Computed values

1. α-cristobalite-like CO₂(001), slab thickness = 4.2 Å: r²SCAN+D3(BJ) IP 9.41 eV
2. α-Bi₂O₃(010), slab thickness = 8.1 Å: rSCAN IP 5.32 eV
3. β-LiAsSe₂(010), slab thickness = 10.8 Å: PBE0@PBE IP 5.91 eV
4. Al1 B1 N2(112̄0) (R3m, No. 160), slab thickness = 8.5 Å: r2SCAN IP 5.19 eV
5. 1T-HfS₂, freestanding sheet, thickness of 3 layers: PBE+D3(BJ) IP 6.30 eV
6. Ge2 N4 Si1(010) (P2₁/m, No. 11), slab thickness = 6.0 Å: PBEsol IP 6.25 eV
7. InGaP2 (P3m1), (11-20) surface, 8.0 Å film: LDA IP 5.56 eV
8. Cs1 H2 Rb1(112̄0) (R3̄m, No. 166), slab thickness = 11.0 Å: WC IP 3.01 eV
9. rock salt BaS(110), slab thickness = 11.2 Å: HSE06 IP 4.29 eV [observed: BaS (cubic, Fm-3m): ionisation energy = 4.9 eV (298 K, photoelectric threshold)]
10. TiGe2O6 (C2), (001) surface, 5.8 Å film: LAK IP 7.50 eV
11. PbSO3 (P21/m), (010) surface, 10.6 Å film: PBEsol IP 6.13 eV
12. C1 Hf1 K4 S6(010) (Imm2, No. 44), slab thickness = 11.3 Å: LDA IP 4.96 eV
13. cristobalite-type GeO₂(001) (P4₁2₁2, No. 92), slab thickness = 9.1 Å: r2SCAN IP 8.48 eV
14. As1 Ga3 P1 Sb1(112̄0) (P3m1, No. 156), slab thickness = 4.1 Å: r2SCAN IP 5.40 eV
15. Ge1 Sb2 Se1 Te3 (R3m, No. 160), freestanding sheet, layer number N = 1: r²SCAN+rVV10 (remark: doubtful) IP 5.22 eV
16. Pb4 S1 Se3(110) (P4/mmm, No. 123), slab thickness = 12.1 Å: PBEsol (remark: doubtful: the k-points may have missed a band edge, or a crossing of bands) IP 4.48 eV
17. As2 Se3 (C2/m, No. 12), freestanding sheet, thickness of 3 layers: HSE03 (remark: doubtful: the step to a band edge, which was taken from another method's bands, may not hold here) IP 5.41 eV
18. B1 ScN(001), slab thickness = 9.0 Å: PW91 IP 3.28 eV
19. Al1 Ga5 N6(101̄0) (P31m, No. 157), slab thickness = 14.3 Å: PBEsol IP 5.99 eV
20. In1 P1, (110)-oriented film, slab thickness of about 10 Å: PBE+D4 IP 5.13 eV
21. Ga4GeS8 (C2/m), (110) surface, 7.0 Å film: HSEsol (remark: doubtful: the cells may differ in a second way, such as a distortion that only some of them made, so their differences needn't come from the stated change) IP 7.19 eV
22. Al1 B1 P2(112̄0) (R3m, No. 160), slab thickness = 5.3 Å: HSE06 IP 4.81 eV
23. Ga1 In1 O3(0001) (R3̄, No. 148), slab thickness = 18.8 Å: HSE06@PBE IP 7.49 eV
24. tetragonal CsReO₄(001) (I4₁/amd, No. 141), slab thickness = 11.0 Å: r2SCAN IP 7.72 eV
25. In3 P1 Sb2(010) (Imm2, No. 44), slab thickness = 6.7 Å: PBEsol IP 4.80 eV
26. S3 Te1 Zn4(112̄0) (P3m1, No. 156), slab thickness = 9.8 Å: PBE0@PBE IP 6.16 eV
27. K4 P2 Zn1(112̄0) (R3̄m, No. 166), slab thickness = 5.7 Å: HSE06 IP 2.33 eV
28. Mg1 O3 Zn2(010) (Imm2, No. 44), slab thickness = 19.4 Å: r2SCAN IP 6.30 eV
29. O1 Se1 Zr1(100) (P4/nmm, No. 129), slab thickness = 3.6 Å: PBEsol IP 5.66 eV
30. zinc blende SiGe(110) (F4̄3m, No. 216), 3.9 Å thick hydrogen-passivated film: rSCAN IP 5.20 eV
31. A-type Y2O3 (P-3m1), (0001) surface, 11.6 Å film: PBEsol IP 6.39 eV
32. orthorhombic CaF₂(010), slab thickness = 3.6 Å: PBEsol IP 9.03 eV [observed: CaF2 (Fm-3m): ionisation energy = 11.96 eV (printed as work function, counted from valence band top)]